Calculated properties

Pd-Fe-Pt-Ni compound PdFePtNi [No. 47] by PBEsol → DOS within ~0.4 eV of E$_{F}$ 0.923 states/eV per atom, spin polarization around the Fermi energy -53.52 %, largest on-site spin moment 3.237 Bohr magnetons
S$_{2}$Te$_{2}$VW [No. 156] by LDA → cell volume per atom 19.9 Å³/atom